Formula	System	Method	Remark	log10 of the net rate per site in s⁻¹ at 150 °C, ignoring competing reactions	log10 of the net rate per site in s⁻¹ at 250 °C, ignoring competing reactions	log10 of the net rate per site in s⁻¹ at 350 °C, ignoring competing reactions
a-SiO2 (4.1 OH/nm²)	reaction Ru(tmm)(CO)3 → Ru(tmm)(CO)2* + CO (Ru(tmm)(CO)3 = tricarbonyl(trimethylenemethane)ruthenium) at a full inhibitor layer of (tert-butyl)(dimethylamino)dimethylsilane (bound by SiMe2(tBu)(NMe2) + H* → SiC6H15* + C2H7N; 2.1 per nm²), surface cell area 1.45 nm², p = 10 Pa	transition-state theory on HSE06-D3(BJ)//r2SCAN+rVV10	not checked against measurements; from a constrained structure, not a true saddle; one patch of a glass that a learned potential made; the slab has a lower form; with estimated vibrations	-20.6	-16.9	-14.4
a-Si3N4 with 4.3 NH2/nm² and 4.3 NH/nm²	reaction [C6H4S]H* + RuO4 → [C6H4S]ORuO2(OH)* at a full inhibitor layer of benzenethiol (bound by PhSH + NH2* → C6H5S* + NH3; 3.4 per nm²), surface cell area 1.16 nm², p = 10 Pa	transition-state theory on HSE06-D3(BJ)//r2SCAN+rVV10	not checked against measurements; its edge-sharing tetrahedra may be unusually reactive; one patch of a glass that a learned potential made; the slab has a lower form; with estimated vibrations	-4.0	-3.2	-2.5